DFT results

With rev-vdW-DF2, we obtain for the elementary step Zr(C2H5)Cl3* → ZrCl3* + C2H5* on the Al-terminated D0₂₃-ZrAl3(110) slab a breaking Zr-C bond distance at the TS of 4.01 Å, a ν‡ (magnitude of the imaginary frequency, fixed slab) of 65 cm^-1, a net Bader charge of the adsorbate at the transition state of -1.43 e and a ZPE difference between transition state and initial state of -0.05 eV.